Computed values

- CoGaGe, (110) film, about 10 Å thick (on the ordered crystal's own axes), with Ni for the outermost Co: HSEsol density of states within about 0.2 eV of the Fermi level 0.443 states/eV per atom
- YIr2P2, (100) film, ~8 Å thick, indexed on the ordered crystal's axes: N12 density of states within about 0.2 eV of the Fermi level 0.507 states/eV per atom
- (100) SrCoRuGe2 surface [I-4m2], 4.1-Å-thick slab: r²SCAN density of states within about 0.2 eV of the Fermi level 0.482 states/eV per atom, spin polarisation near the Fermi level 8.34 %, largest spin moment on one atom 1.802 μB
- (010) PtPd5 surface [C2/m], 16.5-Å-thick slab: r²SCAN+SOC density of states within about 0.2 eV of the Fermi level 1.951 states/eV per atom
- Zr2AuB2 [Cmmm]: r²SCAN density of states within about 0.2 eV of the Fermi level 0.467 states/eV per atom
- PdNi3B2 [Fmm2], (110) surface, 3.7 Å film: GGA-PBEsol (remark: doubtful: the cells may differ in a second way, such as a distortion that only some of them made, so their differences needn't come from the stated change) density of states within about 0.2 eV of the Fermi level 0.709 states/eV per atom
- (100) LaPt2ZnSi surface [P4/nmm], 8.4-Å-thick slab: r²SCAN density of states within about 0.2 eV of the Fermi level 0.599 states/eV per atom
- (110) Mg4In3Ga surface [P4/mmm], 11.3-Å-thick slab: GGA-PBEsol (remark: doubtful) density of states within about 0.2 eV of the Fermi level 0.505 states/eV per atom
- (100) Ir3Zn surface [Imm2], 6.8-Å-thick slab: MGGAC density of states within about 0.2 eV of the Fermi level 1.060 states/eV per atom
- Y6Rh5Pd [Cmmm], (010) surface, 14.4 Å film: r²SCAN density of states within about 0.2 eV of the Fermi level 0.530 states/eV per atom
- (110) NbRh2Al3 surface [P4/mmm], 4.2-Å-thick slab: HSEsol+SOC density of states within about 0.2 eV of the Fermi level 0.361 states/eV per atom
- ThIrSi3 [I4mm]: GGA-PBEsol density of states within about 0.2 eV of the Fermi level 0.409 states/eV per atom